Task: estimate the optB88-vdW//r²SCAN+rVV10 result for the reaction Hf(NMe2)4 → C8H23HfN4* + H* (by C-H scission; Hf(NMe2)4 = tetrakis(dimethylamido)hafnium) at a full inhibitor layer of 1,2,4-triazole (bound by triazole → C2H2N3* + ½ H2; 5.4 per nm²), less one molecule per cell, on clean Cu(111) (surface cell area 1.48 nm²) (remark: not checked against measurements; the inhibitors move aside, over an unknown barrier).
Answer: E$_{TS}$ − E(separated reactants) -1.09 eV, activation energy from the adsorbed state 0.57 eV and ΔE$_r$ for forming the adsorbed products from the non-interacting reactants -2.04 eV

Task: estimate the r²SCAN+rVV10 result for wurtzite GaN with Zn on 8.33% of the cation sites and O on 8.33% of the anion sites (zero stress, one Ga$_{44}$Zn$_4$N$_{44}$O$_4$ special quasirandom structure (SQS)) (remark: not checked against measurements).
Answer: thickness-mode electromechanical coupling coefficient kt² 1.8 %

Task: estimate the ωB97M-V//r²SCAN+rVV10 result for the reaction ZrCl2* + 2 F* → Zr vacancy + ZrF2Cl2(g) at a top Zr atom (originally bonded to 6 F) on β-ZrF$_4$ (100) surface (1.54 nm² supercell) (remark: not checked against measurements).
Answer: desorption energy (E$_{des}$) of the etch product 3.34 eV

Task: estimate the transition-state theory on r²SCAN+rVV10 result for RuO4 adsorbed on a full inhibitor layer of (dimethylamino)trimethylsilane (bound by SiMe3(NMe2) + H* → SiC3H9* + C2H7N; 0.7 per nm²) on methylated amorphous SiO2 (a model of SiOCH), with 2.8 Si-CH3 and 1.4 OH per nm² (1.45 nm² cell, gas at 10 Pa) (remark: not checked against measurements; one patch of a glass that a learned potential made; the slab may have a lower form; with estimated vibrations).
Answer: log10 of the equilibrium fractional coverage by the intact molecule at 250 °C, ignoring reactions -6.5